compound; system; functional; remark; result
C2H9N2⁺(aq); "singlet, protonated at amine N; ligand, in any protonation state: ethylenediamine"; B3LYP-D4/C-PCM with no outer waters; -; highest harmonic wavenumber 3580 cm-1
zincite (ZnO); Zn vacancy, charge state -2, free-carrier scattering neglected, defect concentration 1 × 10²⁰ cm⁻³; HSE06 (partly with r²SCAN force constants) + T-matrix and Boltzmann transport; "the same calculation in r2SCAN missed its lab check on dopants that give free carriers; the defect's scattering is probably a little low; a lower structure may have been missed; this charge state may not be the stable one; rough, as an atom is too loosely held to be harmonic"; "mean phonon-defect scattering rate (1.5 THz) 51 ns⁻¹; mean phonon-defect scattering rate (2 THz) 47 ns⁻¹; mean phonon-defect scattering rate (3 THz) 95 ns⁻¹; mean phonon-defect scattering rate (4 THz) 89 ns⁻¹"